Simulation summary

r2SCAN+U predicts that ilmenite NiTiO3 in R-3 (remark: without scattering by spins) has a lattice thermal conductivity along the a axis at 300 K from the Boltzmann transport equation with r2SCAN+U of 12.01 W/mK, a lattice contribution to the thermal conductivity along b at 300 K (Peierls–Boltzmann equation, r2SCAN with a Hubbard U correction) of 12.01 W/mK, a c-axis lattice thermal conductivity at 300 K from the Boltzmann transport equation with r2SCAN+U of 12.59 W/mK, a phonon thermal conductivity κ_ph in the direction where it is highest, from the Boltzmann equation with r2SCAN+U at 300 K of 12.59 W/mK and an average lattice thermal conductivity of the isotopically pure crystal at 300 K (BTE, r2SCAN+U) of 12.32 W/mK.